Ni4GeSi3 (space group R3), under biaxial strain of +0.5% in the (0001) plane by PBE → cell length a 6.471 Å, cell length c 7.974 Å, D_calc 6.748 g/cm3, average nearest-neighbour interatomic distance 2.391 Å, shortest Ge–neighbor distance in the first coordination shell 2.444 Å, d_max from Ge to its first coordination shell 2.508 Å